MACE-MPA-0 (machine-learned potential) run on In4Pb (space group P-3m1) finished: bulk modulus K = 32 GPa
HSE06+D3(BJ) run on SnZnS2 (space group P3m1) finished: computed bandgap energy = 0.36 eV
r2SCAN meta-GGA run on Au6InSn (space group Cmmm), under +2.25% shear between [100] and [010] finished: average distance from each atom to its closest neighbor = 2.802 angstrom, minimum first-shell distance around Sn = 2.837 angstrom, distance from Sn to its farthest first-shell neighbor = 3.013 angstrom
HSE06@PBE run on Li2HCl (space group R-3m) finished: computed bandgap energy = 5.12 eV
HSE06 hybrid DFT run on CsKCuBrCl6 (space group P4/nmm) finished: computed bandgap energy = 1.46 eV
DFT (PBEsol) run on VHfCN (space group R3m) finished: lowest zone-center optical phonon frequency (negative if imaginary) = 160.9 1/cm
DFT (PBEsol) run on Hf2Te (space group C2/m), +1% equibiaxial strain in (001) finished: D(E) averaged from about 0.4 eV below to about 0.4 eV above E_F = 0.742 states/eV per atom, E(ε) − E(0) = 2.082 meV atom⁻¹, mean in-plane stress (negative in compression) = 1.551 GPa
HISS+SOC run on AgAuNiSb (space group P3m1) finished: D(E) averaged from about 0.2 eV below to about 0.2 eV above E_F = 0.309 states/eV per atom, average Fermi velocity = 7.867 10⁵ m/s
r2SCAN+rVV10 run on C6H10S2 (space group P21/c), -0.75% biaxial strain in the (001) plane finished: volume per atom = 10.3 Å³/atom
DFT (PBEsol) run on Ag12Al5Sn (space group P-62m) finished: D(E) averaged from about 0.4 eV below to about 0.4 eV above E_F = 0.292 states/eV per atom
r2SCAN meta-GGA run on InTe2 (space group P-3m1), -1% equibiaxial strain in (10-10) finished: D(E) averaged from about 0.2 eV below to about 0.2 eV above E_F = 0.550 states/eV per atom, average Fermi velocity = 7.501 10⁵ m/s, E(ε) − E(0) = 1.389 meV atom⁻¹, mean in-plane stress (negative in compression) = -0.725 GPa
r2SCAN meta-GGA run on MnFeSi2 (space group P21) finished: net spin moment = 0.79 μ_B/atom
AM05 run on Pd3Au3In2 (space group Pmmm), -1% uniaxial strain parallel to [001] (remark: doubtful: the k-mesh, or the interpolation on it, may be too coarse) finished: D(E) averaged from about 0.2 eV below to about 0.2 eV above E_F = 0.382 states/eV per atom
r2SCAN meta-GGA run on rhombohedral perovskite LaCuO3, -0.5% equibiaxial strain in (0001) finished: out-of-plane strain ε_⊥ for the (0001) orientation = 0.429 %
r2SCAN meta-GGA run on famatinite Cu3SbS4 (space group I-42m), +0.8% uniaxial strain along [110] finished: D(E) averaged from about 0.2 eV below to about 0.2 eV above E_F = 0.147 states/eV per atom, E(ε) − E(0) = 0.280 meV atom⁻¹, σ (uniaxial, tension positive) = 0.645 GPa
r2SCAN meta-GGA run on VPd5 (space group Cmmm), -2.4% (100) biaxial strain, out-of-plane dimension fixed finished: average distance from each atom to its closest neighbor = 2.655 angstrom, minimum first-shell distance around V = 2.660 angstrom, distance from V to its farthest first-shell neighbor = 2.719 angstrom
PET-OMat-S (machine-learned potential) run on Ba2Mg6Si2Ge (space group Imm2) finished: formation enthalpy = -0.26 eV/atom
SevenNet-l3i5 (machine-learned potential) run on KUF6 (space group R-3) finished: bulk modulus K = 13 GPa
r2SCAN meta-GGA run on U2RhCd8 (space group P4/mmm) finished: volume per atom = 22.7 Å³/atom
rev-vdW-DF2 run on TaMo3Se6Te2 (space group P-6m2) finished: volume per atom = 21.8 Å³/atom
r2SCAN+rVV10 run on AgPbOBr (space group P4/nmm), at 1 GPa finished: volume per atom = 25.2 Å³/atom
r2SCAN meta-GGA run on Hf2ZrTiN4 (space group C2/m), +3% (100) biaxial strain, out-of-plane dimension fixed finished: average distance from each atom to its closest neighbor = 2.240 angstrom, minimum first-shell distance around Ti = 2.287 angstrom, distance from Ti to its farthest first-shell neighbor = 2.296 angstrom
r2SCAN meta-GGA run on AgCdGaTe2Se (space group Cc), -1.5% equibiaxial strain in (100) finished: volume per atom = 29.6 Å³/atom
r2SCAN meta-GGA run on PtGe (space group P63/mmc) finished: crystallographic density D_x = 12.97 g/cc, average distance from each atom to its closest neighbor = 2.591 angstrom, length of lattice vector a = 3.832 angstrom, unit-cell parameter c = 5.392 angstrom, Pt-site bond length averaged over the 6 nearest neighbours = 2.591 angstrom